At the PET-OMAD-S (machine-learned potential) level, cubic cadmium monoxide (space group Pm3̄m, no. 221) shows an energy difference ΔE with respect to the zincblende phase of 309.2 meV per atom.

At the RPA@r2SCAN level, B1 beryllium telluride shows an energy difference ΔE with respect to the zincblende phase of 605.4 meV per atom.

According to DFT (PBEsol), rhombohedral boron monophosphide (space group R3̄m, no. 166) has an energy difference ΔE with respect to the zincblende phase of 99.29 meV per atom.

According to PET-MAD-S 1.6 (machine-learned potential), hexagonal aluminium antimonide (space group P6₃/mmc, no. 194) has an energy difference ΔE with respect to the zincblende phase of 285.5 meV per atom.